Computed values

cubic Zn<sub>24</sub>Mg<sub>5</sub> (space group I-43m, #217) / r²SCAN / NN Zn–Zn separation: 2.49 Å / shortest Mg–Zn distance: 2.73 Å
trigonal PtBiRaO<sub>6</sub> (space group P312, #149) / r²SCAN / shortest Pt–O distance: 1.98 Å / shortest Bi–O distance: 2.13 Å / shortest Ra–O distance: 2.77 Å
tetragonal Cu<sub>8</sub>P (space group I4/mmm, #139) / r²SCAN / NN Cu–Cu separation: 2.52 Å / shortest Cu–P distance: 2.53 Å
Ca6Mg3In (space group P21/m) / r²SCAN / shortest Ca–In distance: 3.18 Å / shortest Ca–Mg distance: 3.32 Å / NN Ca–Ca separation: 3.57 Å
CaLa2Ga6 (space group P6/mmm) / r²SCAN / NN Ga–Ga separation: 2.47 Å / shortest Ca–Ga distance: 3.33 Å / shortest La–Ga distance: 3.33 Å
monoclinic NdSeS (space group P2<sub>1</sub>/c, #14) / r²SCAN / NN Se–Se separation: 2.49 Å / shortest Nd–S distance: 2.88 Å
CsRb2MoCl6 (space group Pmmn, no. 59) / r2SCAN+U+rVV10 / shortest Mo–Cl distance: 2.46 Å / shortest Rb–Cl distance: 3.21 Å / shortest Cs–Cl distance: 3.32 Å
triclinic C<sub>14</sub>H<sub>15</sub>N<sub>3</sub>O<sub>4</sub>S (space group P-1, #2) / r2SCAN+rVV10 / shortest C–S distance: 1.68 Å